a-InGaZnO4 model prepared by cooling at 3 K/ps, Ga atom (with a share of the trapped electrons; neighbours O at 1.90, 1.94 and 1.97 Å; nearest metal In at 2.71 Å; 1.58 Å from the defect) at an O vacancy holding one H (charge -1; as H on metal; the missing O was bonded to 1 In and 2 Ga; nearest metals Ga at 1.6 Å, In at 1.6 Å, Ga at 2.2 Å, In at 3.1 Å and Ga at 3.6 Å); DFT (r2SCAN) (remark: a learned potential made the glass; metals trap two of the electrons, and in HSE06 such forms are almost never as stable as charge +1); change in atomic-sphere s occupancy Δns (same atom, with the defect minus without): 0.12